CuSb2Xe4F20 (I-4); r²SCAN+rVV10; conduction-band density-of-states effective mass: 15 m_e; effective density of states at the conduction band edge at 300 K: 1.5e+21 per cm³; energy offset of the next same-spin conduction band: 0.79 eV; energy distance to the bottom of the conduction band of opposite spin: 0.78 eV; effective mass of a hole (m*h): 47 m_e; mh* (DOS): 10 m_e
TlFeCrF6 (Cc); r²SCAN+U; conduction-band density-of-states effective mass: 7.8 m_e; effective density of states at the conduction band edge at 300 K: 5.5e+20 per cm³; energy offset of the next same-spin conduction band: 0.00 eV; energy distance to the bottom of the conduction band of opposite spin: 0.77 eV; mh* (DOS): 35 m_e; effective DOS Nv (T = 300 K): 5.2e+21 per cm³
petedunnite (CaZnSi2O6); r2SCAN; conduction-band density-of-states effective mass: 0.42 m_e; effective density of states at the conduction band edge at 300 K: 6.9e+18 per cm³; E_CB2 − E_CB1: 2.22 eV; effective mass of a hole (m*h): 3.6 m_e; mh* (DOS): 5.5 m_e; effective DOS Nv (T = 300 K): 3.2e+20 per cm³
TlAgPuS3 (Cmcm); r2SCAN; conduction-band density-of-states effective mass: 5.7 m_e; effective density of states at the conduction band edge at 300 K: 3.4e+20 per cm³; energy offset of the next same-spin conduction band: 0.00 eV; energy distance to the bottom of the conduction band of opposite spin: 1.19 eV; effective mass of a hole (m*h): 1.6 m_e; mh* (DOS): 1.1 m_e
Ce8TiS17 (C2/m); r2SCAN; conduction-band density-of-states effective mass: 21 m_e; effective density of states at the conduction band edge at 300 K: 2.3e+21 per cm³; energy offset of the next same-spin conduction band: 0.09 eV; mh* (DOS): 18 m_e; effective DOS Nv (T = 300 K): 1.9e+21 per cm³; valence-band separation Ev1 − Ev2 within the VBM spin channel: 0.29 eV
CsCmNb2O7 (Pmc21); r2SCAN; conduction-band density-of-states effective mass: 2.6 m_e; effective density of states at the conduction band edge at 300 K: 1.1e+20 per cm³; energy offset of the next same-spin conduction band: 0.01 eV; effective mass of a hole (m*h): 6.3 m_e; mh* (DOS): 6.8 m_e; effective DOS Nv (T = 300 K): 4.5e+20 per cm³
C10H10CdCl4N2 (C2/c); r²SCAN+rVV10; conduction-band density-of-states effective mass: 11 m_e; effective density of states at the conduction band edge at 300 K: 9.1e+20 per cm³; E_CB2 − E_CB1: 0.00 eV; effective mass of a hole (m*h): 17 m_e; mh* (DOS): 13 m_e; effective DOS Nv (T = 300 K): 1.1e+21 per cm³
Cs2Y2NpS6 (C2/m); r²SCAN+rVV10; conduction-band density-of-states effective mass: 7.4 m_e; effective density of states at the conduction band edge at 300 K: 5e+20 per cm³; energy offset of the next same-spin conduction band: 0.00 eV; effective mass of a hole (m*h): 7.6 m_e; mh* (DOS): 8.6 m_e; effective DOS Nv (T = 300 K): 6.3e+20 per cm³
LiIrF5 (C2/c); r2SCAN; conduction-band density-of-states effective mass: 19 m_e; effective density of states at the conduction band edge at 300 K: 2e+21 per cm³; energy offset of the next same-spin conduction band: 0.00 eV; effective mass of a hole (m*h): 5.2 m_e; mh* (DOS): 17 m_e; effective DOS Nv (T = 300 K): 1.7e+21 per cm³
C13H11ClO4 (P-1); r²SCAN+rVV10; conduction-band density-of-states effective mass: 3.2 m_e; effective density of states at the conduction band edge at 300 K: 1.5e+20 per cm³; E_CB2 − E_CB1: 0.03 eV; effective mass of a hole (m*h): 5.9 m_e; mh* (DOS): 8.1 m_e; effective DOS Nv (T = 300 K): 5.8e+20 per cm³
Ca2SnS4 (Ama2); r²SCAN+rVV10; conduction-band density-of-states effective mass: 0.70 m_e; effective density of states at the conduction band edge at 300 K: 1.5e+19 per cm³; E_CB2 − E_CB1: 0.19 eV; effective mass of a hole (m*h): 1.4 m_e; mh* (DOS): 3.0 m_e; effective DOS Nv (T = 300 K): 1.3e+20 per cm³
NaLiMgSi (F-43m); r2SCAN; conduction-band density-of-states effective mass: 0.59 m_e; effective density of states at the conduction band edge at 300 K: 1.1e+19 per cm³; E_CB2 − E_CB1: 0.73 eV; effective mass of a hole (m*h): 0.31 m_e; mh* (DOS): 1.3 m_e; effective DOS Nv (T = 300 K): 3.9e+19 per cm³
Cu2MnGeTe2S2 (Fmm2); r2SCAN; conduction-band density-of-states effective mass: 0.81 m_e; effective density of states at the conduction band edge at 300 K: 1.8e+19 per cm³; energy offset of the next same-spin conduction band: 0.55 eV; effective mass of a hole (m*h): 0.58 m_e; mh* (DOS): 1.0 m_e; effective DOS Nv (T = 300 K): 2.7e+19 per cm³
Ag2MnFe2(PO4)3 (C2/c); r²SCAN+U; conduction-band density-of-states effective mass: 13 m_e; effective density of states at the conduction band edge at 300 K: 1.1e+21 per cm³; energy offset of the next same-spin conduction band: 0.00 eV; effective mass of a hole (m*h): 9.9 m_e; mh* (DOS): 8.3 m_e; effective DOS Nv (T = 300 K): 6e+20 per cm³
Mg2PaNpO8 (Cmmm); r2SCAN; conduction-band density-of-states effective mass: 23 m_e; effective density of states at the conduction band edge at 300 K: 2.8e+21 per cm³; E_CB2 − E_CB1: 0.54 eV; effective mass of a hole (m*h): 1.5 m_e; mh* (DOS): 6.4 m_e; effective DOS Nv (T = 300 K): 4e+20 per cm³
Sr2Fe3O3S2 (Pbam); r2SCAN; conduction-band density-of-states effective mass: 9.4 m_e; effective density of states at the conduction band edge at 300 K: 7.2e+20 per cm³; energy offset of the next same-spin conduction band: 0.00 eV; effective mass of a hole (m*h): 22 m_e; mh* (DOS): 13 m_e; effective DOS Nv (T = 300 K): 1.1e+21 per cm³
Na2CaZn2Se4 (C2/m); r²SCAN+rVV10; conduction-band density-of-states effective mass: 0.23 m_e; effective density of states at the conduction band edge at 300 K: 2.7e+18 per cm³; E_CB2 − E_CB1: 0.41 eV; effective mass of a hole (m*h): 0.72 m_e; mh* (DOS): 2.5 m_e; effective DOS Nv (T = 300 K): 9.8e+19 per cm³
KHgBe2F8 (C2/m); r2SCAN; conduction-band density-of-states effective mass: 13 m_e; effective density of states at the conduction band edge at 300 K: 1.2e+21 per cm³; energy offset of the next same-spin conduction band: 4.56 eV; effective mass of a hole (m*h): 11 m_e; mh* (DOS): 11 m_e; effective DOS Nv (T = 300 K): 9.1e+20 per cm³
Ca2IrH5 (I4mm); r2SCAN; conduction-band density-of-states effective mass: 1.0 m_e; effective density of states at the conduction band edge at 300 K: 2.6e+19 per cm³; E_CB2 − E_CB1: 1.42 eV; effective mass of a hole (m*h): 1.3 m_e; mh* (DOS): 2.5 m_e; effective DOS Nv (T = 300 K): 9.7e+19 per cm³
K2Na2P2S6 (C2/m); r²SCAN+rVV10; conduction-band density-of-states effective mass: 1.2 m_e; effective density of states at the conduction band edge at 300 K: 3.5e+19 per cm³; E_CB2 − E_CB1: 0.44 eV; effective mass of a hole (m*h): 2.1 m_e; mh* (DOS): 4.3 m_e; effective DOS Nv (T = 300 K): 2.2e+20 per cm³
Tl2CdSiTe4 (I-42m); r²SCAN+rVV10; conduction-band density-of-states effective mass: 0.76 m_e; effective density of states at the conduction band edge at 300 K: 1.7e+19 per cm³; E_CB2 − E_CB1: 0.50 eV; effective mass of a hole (m*h): 0.53 m_e; mh* (DOS): 0.80 m_e; effective DOS Nv (T = 300 K): 1.8e+19 per cm³
K3Nd3P4S16 (C2/c); r²SCAN+rVV10; conduction-band density-of-states effective mass: 4.5 m_e; effective density of states at the conduction band edge at 300 K: 2.4e+20 per cm³; E_CB2 − E_CB1: 0.00 eV; effective mass of a hole (m*h): 8.7 m_e; mh* (DOS): 8.1 m_e; effective DOS Nv (T = 300 K): 5.8e+20 per cm³
(HBr)2(HI) (Cmc21); r²SCAN+rVV10; conduction-band density-of-states effective mass: 1.2 m_e; effective density of states at the conduction band edge at 300 K: 3.4e+19 per cm³; E_CB2 − E_CB1: 0.73 eV; effective mass of a hole (m*h): 0.76 m_e; mh* (DOS): 4.9 m_e; effective DOS Nv (T = 300 K): 2.8e+20 per cm³
Sr2ZnGe2O7 (P-421m); r2SCAN; conduction-band density-of-states effective mass: 0.40 m_e; effective density of states at the conduction band edge at 300 K: 6.4e+18 per cm³; E_CB2 − E_CB1: 2.09 eV; effective mass of a hole (m*h): 7.5 m_e; mh* (DOS): 7.9 m_e; effective DOS Nv (T = 300 K): 5.5e+20 per cm³
TlGa2UBr8 (P2/m); r²SCAN+rVV10; conduction-band density-of-states effective mass: 6.7 m_e; effective density of states at the conduction band edge at 300 K: 4.4e+20 per cm³; energy offset of the next same-spin conduction band: 0.08 eV; effective mass of a hole (m*h): 1.3 m_e; mh* (DOS): 1.1 m_e; effective DOS Nv (T = 300 K): 3e+19 per cm³
Fe(H2PO4)2·2H2O (P21/c); r²SCAN+U+rVV10; conduction-band density-of-states effective mass: 23 m_e; effective density of states at the conduction band edge at 300 K: 2.8e+21 per cm³; energy offset of the next same-spin conduction band: 0.07 eV; mh* (DOS): 21 m_e; effective DOS Nv (T = 300 K): 2.5e+21 per cm³; valence-band separation Ev1 − Ev2 within the VBM spin channel: 1.42 eV
BeCdGe2P4 (I-4); r2SCAN; conduction-band density-of-states effective mass: 0.48 m_e; effective density of states at the conduction band edge at 300 K: 8.3e+18 per cm³; E_CB2 − E_CB1: 0.11 eV; effective mass of a hole (m*h): 0.38 m_e; mh* (DOS): 0.91 m_e; effective DOS Nv (T = 300 K): 2.2e+19 per cm³
magnesium fluorosulfate (P-3); r²SCAN+rVV10; conduction-band density-of-states effective mass: 0.60 m_e; effective density of states at the conduction band edge at 300 K: 1.2e+19 per cm³; E_CB2 − E_CB1: 1.61 eV; effective mass of a hole (m*h): 14 m_e; mh* (DOS): 32 m_e; effective DOS Nv (T = 300 K): 4.5e+21 per cm³
RbMgAlCl6 (P-31c); r²SCAN+rVV10; conduction-band density-of-states effective mass: 0.51 m_e; effective density of states at the conduction band edge at 300 K: 9.1e+18 per cm³; E_CB2 − E_CB1: 0.44 eV; effective mass of a hole (m*h): 6.1 m_e; mh* (DOS): 15 m_e; effective DOS Nv (T = 300 K): 1.4e+21 per cm³
KV6O11 (P21); r²SCAN+U; conduction-band density-of-states effective mass: 3.1 m_e; effective density of states at the conduction band edge at 300 K: 1.4e+20 per cm³; energy offset of the next same-spin conduction band: 0.00 eV; energy distance to the bottom of the conduction band of opposite spin: 0.78 eV; effective mass of a hole (m*h): 4.7 m_e; mh* (DOS): 3.7 m_e
riotintoite (Al(SO4)(OH)·3H2O); r²SCAN+rVV10; conduction-band density-of-states effective mass: 0.52 m_e; effective density of states at the conduction band edge at 300 K: 9.4e+18 per cm³; E_CB2 − E_CB1: 2.41 eV; effective mass of a hole (m*h): 21 m_e; mh* (DOS): 22 m_e; effective DOS Nv (T = 300 K): 2.5e+21 per cm³
PtCrPaO6 (P-31c); r2SCAN; conduction-band density-of-states effective mass: 6.2 m_e; effective density of states at the conduction band edge at 300 K: 3.9e+20 per cm³; energy offset of the next same-spin conduction band: 0.11 eV; effective mass of a hole (m*h): 16 m_e; mh* (DOS): 19 m_e; effective DOS Nv (T = 300 K): 2.1e+21 per cm³